{"formula": "the reactant complex of the gas-phase protolysis Ti(OH)2Cl2 + H2O → Ti(OH)3Cl + HCl", "case": "singlet", "xc": "ωB97X-D3(BJ)", "distance between the H and Cl atoms that become bonded in the reaction [angstrom]": 2.55, "Mayer bond order of the H–Cl bond formed in the reaction": 0.03}
{"formula": "transition state of the gas-phase protolysis MoCp2Cl2 + CH3OH → Mo(CH3O)Cp2Cl + HCl", "case": "singlet-state reaction", "xc": "ωB97X-D3(BJ)", "r_H–Cl (forming bond) [angstrom]": 1.97, "BO_Mayer(H–Cl) of the forming bond": 0.18}
{"formula": "the transition state of the gas-phase protolysis TiCl4 + PH3 → Ti(PH2)Cl3 + HCl", "case": "singlet path", "xc": "ωB97X-D3(BJ)", "r_H–Cl (forming bond) [angstrom]": 1.49, "BO_Mayer(H–Cl) of the forming bond": 0.54}
{"formula": "TS for gas-phase protolytic ligand exchange between RhCl3 and CH3C(O)OH forming Rh(CH3C(O)O)Cl2 with release of HCl", "case": "S = 1 pathway", "xc": "ωB97X-D3(BJ)", "r_H–Cl (forming bond) [angstrom]": 1.42, "BO_Mayer(H–Cl) of the forming bond": 0.69}
{"formula": "TS for gas-phase protolytic ligand exchange between IrCl3 and HN(CH3)2 forming Ir(N(CH3)2)Cl2 with release of HCl", "case": "S = 1 pathway", "xc": "ωB97X-D3(BJ)", "r_H–Cl (forming bond) [angstrom]": 1.33, "BO_Mayer(H–Cl) of the forming bond": 0.84}
{"formula": "transition state for conversion of Ti(NH2)2Cl2 and NH3 into Ti(NH2)3Cl and HCl by homogeneous vapor-phase protonolysis", "case": "singlet-state reaction", "xc": "ωB97X-D3(BJ)", "r_H–Cl (forming bond) [angstrom]": 1.36, "BO_Mayer(H–Cl) of the forming bond": 0.81}
{"formula": "the gas-phase silylation RhCl3 + SiH2Cl2 → Rh(SiHCl2)Cl2 + HCl", "xc": "ωB97X-D3(BJ)", "distance between the newly bonded H and Cl atoms in the second product [angstrom]": 1.28, "Mayer bond index for the H-Cl bond formed in the second product": 0.99}
{"formula": "the reactant complex of the gas-phase protolysis CoCl2 + CH3OH → Co(CH3O)Cl + HCl", "case": "quartet", "xc": "ωB97X-D3(BJ)", "distance between the H and Cl atoms that become bonded in the reaction [angstrom]": 2.90, "Mayer bond order of the H–Cl bond formed in the reaction": 0.03}
{"formula": "reactant-side complex (gas-phase protolysis, Ta(CH3)3Cl2 + CH3CH2OH → Ta(CH3CH2O)(CH3)3Cl + HCl)", "case": "calculated as a singlet", "xc": "ωB97X-D3(BJ)", "distance between the H and Cl atoms that become bonded in the reaction [angstrom]": 3.27, "Mayer bond order of the H–Cl bond formed in the reaction": 0.00}